Computed values

SCAN+rVV10 run on Br2ClRh in C2/m finished: ΔHf = -0.83 eV/atom
HSE06 hybrid DFT run on Hf2N2TiZr in Amm2 (remark: doubtful: it includes the strain energy of another functional's geometry) finished: ΔHf = -1.30 eV/atom
DFT-LDA run on Cs2SnCl3Br in I4mm finished: ΔHf = -1.75 eV/atom
AM05 run on Mg4NbS5 in I4/m (remark: doubtful: it includes the strain energy of another functional's geometry) finished: ΔHf = -1.09 eV/atom
r2SCAN meta-GGA run on MgO3Pt in Cmcm finished: ΔHf = -1.51 eV/atom
r2SCAN meta-GGA run on GaNbPt6 in P4/mmm finished: ΔHf = -0.61 eV/atom
DFT (PBEsol) run on LiAl2 in Fm-3m finished: ΔHf = 0.22 eV/atom
r2SCAN meta-GGA run on CSiTi2 MAX phase finished: ΔHf = -0.90 eV/atom